Computed values

With HSE06 with spin-orbit coupling, we obtain for GeHfPd (Pnma, no. 62) a momentum-space separation Δk of the Weyl nodes nearest the Fermi energy from HSE06 of 0.00 Å⁻¹ and a log10 of the conduction electron concentration in cm⁻³ at 300 K (HSE06) of 19.8.